Computed values

low-density amorphous InGaZnO4 (5.24 g/cm³), O atom (bonded to 2 Ga and 2 Zn; 2.83 Å from the defect) at an O vacancy holding two H (charge 0; as two H on metals; the missing O was bonded to 2 Ga and 1 Zn; nearest metals Zn at 1.7 Å, Ga at 2.0 Å, Ga at 2.7 Å, Zn at 2.8 Å and Zn at 3.5 Å); r²SCAN (remark: not checked against measurements; a learned potential made the glass; includes a lasting rearrangement of the glass; with the core hole its sign may differ); initial-state O 1s core-level binding energy shift relative to the O average in the defect-free film: 0.77 eV; O 1s binding energy shift in the initial-state approximation, relative to the same atom without the defect: 0.03 eV